DFT-HSE06 predicts that the complex formed by a substitutional zirconium impurity at the aluminum site and a hydrogen interstitial in wurtzite AlN (charge -1, spin 1/2, about Cs symmetry, nucleus: Al with 4 N at 1.85 to 1.91 Å, 3.06 Å from the atom with the most spin) (remark: the isotropic part lacks core polarization) has a smallest-magnitude principal value of the ²⁷Al hyperfine tensor of 26.1 MHz, a ²⁷Al principal hyperfine constant A_ii (middle in magnitude) of 26.8 MHz and a largest-magnitude principal value of the ²⁷Al hyperfine tensor of 27.9 MHz.

DFT-HSE06 gives the complex formed by a substitutional gallium impurity at the aluminum site and a substitutional zinc impurity at the aluminum site in sapphire (Al2O3) (charge 0, spin 1/2, about C1 symmetry, nucleus: Al with 6 O at 1.83 to 1.98 Å, 1.88 Å from the atom with the most spin) (remark: HSE06, which gave the structure, may spread the hole too far; the isotropic part lacks core polarization) a smallest-magnitude principal value of the ²⁷Al hyperfine tensor of -19.6 MHz, a ²⁷Al principal hyperfine constant A_ii (middle in magnitude) of -22.7 MHz and a largest-magnitude principal value of the ²⁷Al hyperfine tensor of -23.4 MHz.